{"formula": "initially clean buckled-dimer Si(100)-p(2×2) with 13.5 F atoms added per nm²", "case": "one impact of a neutral 25 eV Xe atom, θi = 0°, aimed at a spot 0.1 Å from the highest-lying Si atom, trajectory line 1.30 Å from F lying 0.8 Å above the top and 1.50 Å from F lying 0.6 Å above the top, T = 0 K, depth counted down from the host's highest atom, negative above it", "xc": "r²SCAN molecular dynamics", "remark": "one trajectory, not a mean", "distance between the projectile and the closest atom at time 1.3 fs [Å]": 3.61, "distance between the projectile and the closest atom at time 11.6 fs [Å]": 3.04, "distance between the projectile and the closest atom at time 22.4 fs [Å]": 2.50, "distance between the projectile and the closest atom at time 33.8 fs [Å]": 2.20, "distance between the projectile and the closest atom at time 44.3 fs [Å]": 1.96, "distance between the projectile and the closest atom at time 49.6 fs [Å]": 2.02}
{"formula": "m-HfO2(-111) fluorinated to 18.3 F atoms/nm²", "case": "one impact of a neutral 25 eV Ar atom, 55° off-normal incidence, trajectory 1.61 Å from F sitting 1.2 Å above the top and 1.79 Å from F sitting 0.3 Å above the top, 0 K substrate, depths referenced to the uppermost host atom, positive downward, negative above it", "xc": "r²SCAN molecular dynamics", "remark": "one trajectory, not a mean", "distance between the projectile and the closest atom at time 36.9 fs [Å]": 1.89, "distance between the projectile and the closest atom at time 43.4 fs [Å]": 1.98, "distance between the projectile and the closest atom at time 53.5 fs [Å]": 1.66, "distance between the projectile and the closest atom at time 83.9 fs [Å]": 2.40, "distance between the projectile and the closest atom at time 113.8 fs [Å]": 2.63, "distance between the projectile and the closest atom at time 137.8 fs [Å]": 3.65}